Computed values

formula & symmetry & case & functional & ΔE$_{f}$ [eV atom⁻¹] & expt. \\
\hline
Mo6Fe7 & R-3m & - & DFT (PBEsol) & -0.04 & - \\
MoSi2-type CuHf$_{2}$ & I4/mmm, #139 & - & r2SCAN+rVV10 & -0.15 & - \\
Sn$_{8}$Te$_{7}$Se & R3m, #160 & - & r2SCAN+rVV10 & -0.30 & - \\
BaNb2O6 & Pmma & - & DFT (r2SCAN) & -3.08 & - \\
TlBiCu16Hg6Ge8S32 & Cm & no spin & r2SCANh & -0.40 & - \\
Al$_{2}$Si$_{2}$O$_{7}$ & C2/c, #15 & - & r2SCAN+rVV10 & -3.19 & Al2Si2O7 (metakaolinite): formation enthalpy -792.7 kcal/mol (298 K) \\
Mn$_{7}$Sb$_{10}$O$_{18}$Br$_{8}$ & P$\bar{1}$, #2 & - & r2SCAN+U+rVV10 & -1.54 & - \\
glaserite-type Ru$_{2}$NaRb$_{3}$O$_{8}$ & - & - & DFT (r2SCAN) & -1.47 & - \\
Na2SO3 & P-3 & - & hybrid DFT (HSE06) & -1.71 & formation enthalpy -1100.8 kJ/mol (298 K) \\
TiSeI & P2$_{1}$/m, #11 & - & r2SCAN+rVV10 & -1.17 & - \\
Au$_{3}$Ag$_{13}$ & Amm2, #38 & - & DFT (r2SCAN) & -0.04 & - \\
6H hexagonal perovskite Ta$_{2}$SrBa$_{3}$O$_{9}$ & - & - & DFT (r2SCAN) & -3.27 & - \\